Simulation summary

| compound | space group | case | functional | remark | result |
|---|---|---|---|---|---|
| a Si dangling bond (backed by three O) near the interface of SiO2 on Si(110) | - | 4.3 Å into the amorphous SiO2 from interface 2, total charge 0, reaction: Si• + NH3 → Si-NH2 + H | r2SCAN + transition-state theory with a kT/h prefactor | one path at one site in one model; the bonds that change differ from those named; not checked against measurements | zero-point-corrected log10 of the reverse reaction rate in s⁻¹ at 125 °C 9.4; zero-point-corrected log10 of the reverse reaction rate in s⁻¹ at 400 °C 11.1 |
| CH3CH2I(ad) → C2H5(ad) + I(ad) on Mo(110) with toluene precoverage 1.1 nm⁻² | - | slab cell with a surface area of 1.75 nm² | r2SCAN+rVV10//rev-vdW-DF2 | the same calculation in rev-vdW-DF2 missed its lab check on clean surfaces' barriers; the clean surface's cell may differ in width; further bonds break past the saddle | difference in gas-referenced transition-state energy between the covered and clean surfaces (covered − clean) 0.01 eV |
| ordered In0.25Al0.75P | P-43m | molybdenum dopant on an aluminum site, atomically ordered alloy | DFT (r2SCAN) | the spin is unsure | no. of unpaired electrons for defect charge +2 1; no. of unpaired electrons for defect charge +1 2; μ_Mo in the PAW sphere at defect charge state q = +2 0.93 μ_B; μ_Mo in the PAW sphere at defect charge state q = +1 1.60 μ_B |
| the reaction (CH3)2NNH2* → N(CH3)2* + NH2* on Ru(0001) precovered with 9.8 NH per nm² | - | 1.02 nm² cell | r2SCAN+rVV10//rev-vdW-DF2 | the same calculation in rev-vdW-DF2 missed its lab check on clean surfaces' barriers; the layer rearranges into a higher form than its reference, and a lower one may exist; it binds differently on the clean surface | difference in gas-referenced transition-state energy between the covered and clean surfaces (covered − clean) 1.50 eV |
| magnesium fluoride (MgF2) | P42/mnm | rutile-type structure, shear on (001) along [010], other stresses relaxed | RPBE | the same calculation in r2SCAN missed its lab check | theoretical strength in shear τth (first local maximum of the Cauchy stress) 11.9 GPa |
| clean m-HfO2(001) | - | C atom (bonded to F and 2 C, and to Hf of the surface) of intact adsorbed hexafluorobutadiene, adsorbed at a surface density of 0.95 × 10¹⁴ per cm² | PBEsol ΔSCF on r2SCAN+rVV10 geometries | not checked against measurements; the surface is metastable, as it has a lower form; at best metastable, as a reacted form is lower; a bond of the surface opens | C 1s ΔBE relative to C bonded to 2 C and F in the isolated gas-phase C4F6 molecule -2.17 eV |
| Pt(111): PtO(acac)* -> PtO* + acac* | - | acac: acetylacetonate | RPBE//rev-vdW-DF2 | this method puts whole depositions too far uphill | ΔE_rxn (species adsorbed separately) 0.27 eV |
| zinc-blende AsGa | F-43m | defect pair of a tin dopant on a gallium site and arsenic on the gallium site, charge 0, spin 1/2, about Cs symmetry, nucleus: Ga with 4 As at 2.45 to 2.46 Å, 8.1 Å from the atom with the most spin, mean of 2 alike | PBEsol on HSE06 geometries | - | site spin magnetisation (Voronoi-cell integration) 0.006 electrons |
| bilayer of MoSiGeN4 (N-Si-N-Mo-N-Ge-N from the bottom) on MoSi2N4 in AbBcBbA AcCbCcA stacking | - | site order bottom to top, uppercase = anion, coherently strained layers | r2SCAN+rVV10 | not checked against measurements | energy relative to the AbBcBbA BaAcAaB stacking 85.65 meV per unit cell; distance from the top atomic plane of the lower layer to the bottom atomic plane of the upper layer 3.483 Å; electrostatic potential offset between vacuum plateaus (top minus bottom) -580.6 mV |
| amorphous oxide of In and Ga in the atomic ratio 1:2 | - | Ga atom (bonded to 4 O; 2.91 Å from the defect) at an O vacancy holding one H (charge -1; as H on metal; the missing O was bonded to 3 Ga; nearest metals Ga at 1.9 Å, Ga at 2.2 Å, Ga at 2.5 Å, Ga at 2.5 Å and Ga at 2.9 Å) | HSE06 on r2SCAN geometries | such values missed their lab check; a learned potential made the glass; metals trap two of the electrons, and in HSE06 such forms are almost never as stable as charge +1; includes a lasting rearrangement of the glass | C_Q(⁷¹Ga) -20.4 MHz |
| amorphous oxide of Ga and Zn in the atomic ratio 5:1 | - | O atom (neighbours Ga at 1.90 Å (which has 5 O), Ga at 1.95 Å (6 O), Zn at 1.97 Å (4 O); 2.69 Å from the defect) at interstitial H (charge -1; as H on metal; nearest metals Ga at 1.5 Å, Zn at 2.0 Å, Ga at 3.0 Å, Ga at 3.3 Å and Ga at 3.3 Å) | DFT (r2SCAN) | not checked against measurements; a learned potential made the glass; usually not the lowest form at this charge; includes a lasting rearrangement of the glass; without the cell's charged background, about 0.2 eV higher per unit of positive charge; with the core hole its sign may differ | O 1s binding energy shift without final-state effects, relative to the O average in the defect-free film -1.08 eV; O 1s binding energy shift without final-state effects, relative to the same atom in the absence of the defect -0.91 eV |
| amorphous In-Ga-Zn-O (In:Ga:Zn = 4:1:1) | - | O atom (bonded to 2 In, 1 Ga and 1 Zn; 3.35 Å from the defect) at interstitial H (charge +1; as a hydroxyl; nearest metals Ga at 2.7 Å, Ga at 2.7 Å, In at 2.8 Å, In at 2.8 Å and In at 3.0 Å) | DFT (r2SCAN) | such values missed their lab check; a learned potential made the glass | C_Q(¹⁷O) 2.03 MHz; η (EFG) 0.66 |
| short-circuited W(110)/ZrO2(001)/W(110) capacitor with a polar Pca2_1 film | - | 8 cation planes thick, bcc W strained to fit the film, abrupt single-domain model, polarization counted from cubic fluorite, with 1 O added for each outermost cation at its top interface, polarized toward the top interface | LDA on r2SCAN+rVV10 geometries | not checked against measurements | n-type Schottky barrier shift at the top interface with respect to the stoichiometric case -0.54 eV |
| ordered Ga0.75Al0.25P | P-43m | molybdenum dopant on an aluminum site, atomically ordered alloy | r2SCAN with HSE06 band edges | less sure for a partly filled d or f shell | ε(+/0) − Ev 1.10 eV; Ec − ε(+/0) 1.19 eV; ε(0/-) − Ev 1.55 eV; Ec − ε(0/-) 0.74 eV |
| the reaction SiH3CH3* → SiH2CH3* + H* on Si-terminated CoSi2(111) precovered with 3.6 CO per nm² | - | 1.12 nm² cell | rev-vdW-DF2 | this method missed its lab check on clean surfaces' barriers | activation barrier relative to the adsorbed reactant 0.60 eV; Ea,rev (from separately adsorbed products) 1.09 eV; difference in gas-referenced transition-state energy between the covered and clean surfaces (covered − clean) 0.11 eV |
| layered hexagonal AlN co-doped with 4.17 cat% In and 4.17 cat% Lu, held flat | - | zero pressure, one Al44In2Lu2N48 SQS | DFT (r2SCAN) | not checked against measurements | ΔE relative to wurtzite 242.5 meV per formula unit |